## 4H-SiC (space group P63mc), Al on Si's site next to B on C's site, 4H polytype, charge +1, spin 1/2, on the hexagonal site of Si and the quasi-cubic site of C, about Cs symmetry, nucleus: C with 4 Si at 1.89 to 1.91 Å, 2.85 Å from the atom with the most spin, mean of 2 alike
HSE06 hybrid DFT results
remark: this charge is never the stable one; probably depends on the cell's size
isotropic HFCC for ¹³C: 5.88 MHz
dipolar ¹³C hyperfine coupling constant T (A∥ = a<sub>iso</sub> + 2T): 4.27 MHz
Voronoi atomic spin population ρ: 0.039 electrons
atomic s spin population ρ<sub>s</sub> (PAW sphere): 0.002 electrons
p contribution to the site's PAW-sphere spin magnetisation: 0.024 electrons